{"formula": "Al₃IrFe₂(110)", "sg": "P4/mmm", "case": "4.1 Å thick", "xc": "PBEsol+SOC", "remark": "doubtful", "density of states within about 0.2 eV of the Fermi energy [states/eV per atom]": 0.685}
{"formula": "Hf₆N₅(110)", "sg": "C2/m", "case": "13.7 Å thick", "xc": "HSE06", "density of states within about 0.2 eV of the Fermi energy [states/eV per atom]": 0.317}
{"formula": "Ni₂CoMo(001)", "sg": "Cmcm", "case": "6.2 Å thick", "xc": "r2SCAN+rVV10", "density of states within about 0.2 eV of the Fermi energy [states/eV per atom]": 0.793}
{"formula": "MgNi3", "sg": "P63/mmc", "case": "(0001) surface, 4.1 Å film", "xc": "HSE06", "density of states within about 0.2 eV of the Fermi energy [states/eV per atom]": 0.299, "spin polarisation of the electronic states near the Fermi level [%]": -14.04, "largest single-site spin moment (m_max) [μB]": 0.925}
{"formula": "Ta5W4Ru", "sg": "P4/mmm", "case": "(110) surface, 4.5 Å film", "xc": "GGA-PBEsol", "density of states within about 0.2 eV of the Fermi energy [states/eV per atom]": 1.302}
{"formula": "Al₂NiSr(110)", "sg": "Cmcm", "case": "7.7 Å thick", "xc": "r²SCAN", "density of states within about 0.2 eV of the Fermi energy [states/eV per atom]": 0.483}
{"formula": "AuPdYMg", "case": "(110)-oriented film, approx. thickness 12 Å, Ag instead of the outermost Au", "xc": "r²SCAN", "density of states within about 0.2 eV of the Fermi energy [states/eV per atom]": 0.598}
{"formula": "AlPtFeHf(110)", "sg": "F4̄3m", "case": "10.9 Å thick", "xc": "r²SCAN", "density of states within about 0.2 eV of the Fermi energy [states/eV per atom]": 0.615, "spin polarisation of the electronic states near the Fermi level [%]": -16.55, "largest single-site spin moment (m_max) [μB]": 2.688}
{"formula": "SnAuPd₄(100)", "sg": "C2/m", "case": "8.4 Å thick", "xc": "HSE06", "density of states within about 0.2 eV of the Fermi energy [states/eV per atom]": 0.280}
{"formula": "NiPdCo(100)", "sg": "C2/m", "case": "10.6 Å thick", "xc": "r²SCAN", "density of states within about 0.2 eV of the Fermi energy [states/eV per atom]": 0.887, "spin polarisation of the electronic states near the Fermi level [%]": -69.22, "largest single-site spin moment (m_max) [μB]": 2.134}
{"formula": "CaIn2Ir4Sn4", "sg": "I-42m", "case": "(001) surface, 9.6 Å film", "xc": "optB88-vdW", "remark": "doubtful", "density of states within about 0.2 eV of the Fermi energy [states/eV per atom]": 0.554}
{"formula": "La2Cu3Al", "sg": "P63/mmc", "case": "(10-10) surface, 4.8 Å film", "xc": "r²SCAN", "density of states within about 0.2 eV of the Fermi energy [states/eV per atom]": 0.924}
{"formula": "In₅NiCo₄(110)", "sg": "P4/mmm", "case": "4.4 Å thick", "xc": "GGA-PBEsol", "density of states within about 0.2 eV of the Fermi energy [states/eV per atom]": 1.081, "spin polarisation of the electronic states near the Fermi level [%]": -44.50, "largest single-site spin moment (m_max) [μB]": 1.627}
{"formula": "Nb3MoAl2C2", "sg": "P3m1", "case": "(11-20) surface, 7.7 Å film", "xc": "GGA-PBEsol", "density of states within about 0.2 eV of the Fermi energy [states/eV per atom]": 0.667}
{"formula": "BaAuIn2Ge", "sg": "I4mm", "case": "(100) surface, 7.0 Å film", "xc": "HSEsol", "density of states within about 0.2 eV of the Fermi energy [states/eV per atom]": 0.353}
{"formula": "Ir5ZnAl4", "sg": "P4/mmm", "xc": "HSE06", "density of states within about 0.2 eV of the Fermi energy [states/eV per atom]": 0.097}
{"formula": "Pd2Zn5", "case": "(100) film, about 13 Å thick, with Li for the outermost Zn", "xc": "r²SCAN", "density of states within about 0.2 eV of the Fermi energy [states/eV per atom]": 0.318}
{"formula": "PdCoTiZr(110)", "sg": "P4mm", "case": "4.2 Å thick", "xc": "HSE06", "density of states within about 0.2 eV of the Fermi energy [states/eV per atom]": 0.808}
{"formula": "AlGa₄La₅", "sg": "P4/mmm", "xc": "r²SCAN", "density of states within about 0.2 eV of the Fermi energy [states/eV per atom]": 0.465}
{"formula": "L12 Rh₃Ta(111)", "case": "4.4 Å thick", "xc": "r2SCAN+D3(BJ)", "density of states within about 0.2 eV of the Fermi energy [states/eV per atom]": 1.000}
{"formula": "CuPtLa₃", "sg": "C2/m", "xc": "r2SCAN+D3(BJ)-ATM", "density of states within about 0.2 eV of the Fermi energy [states/eV per atom]": 0.890}
{"formula": "Ba2AgAuAs2", "sg": "P-6m2", "xc": "GGA-PBEsol", "density of states within about 0.2 eV of the Fermi energy [states/eV per atom]": 0.059, "shear modulus (VRH average) [GPa]": 33.66, "polycrystalline Young's modulus (Hill) [GPa]": 84.19, "elastic stiffness constant C11 [GPa]": 124.5, "elastic stiffness constant C12 [GPa]": 44.22, "elastic stiffness constant C13 [GPa]": 30.02}
{"formula": "Mo₂WTa₃", "sg": "P4/mmm", "xc": "GGA-PBEsol", "density of states within about 0.2 eV of the Fermi energy [states/eV per atom]": 0.679, "shear modulus (VRH average) [GPa]": 82.28, "polycrystalline Young's modulus (Hill) [GPa]": 222.6, "elastic stiffness constant C11 [GPa]": 399.9, "elastic stiffness constant C12 [GPa]": 176.5, "elastic stiffness constant C13 [GPa]": 178.0}
{"formula": "IrHfGe", "sg": "P6₃mc", "xc": "r2SCAN+SOC", "density of states within about 0.2 eV of the Fermi energy [states/eV per atom]": 0.559}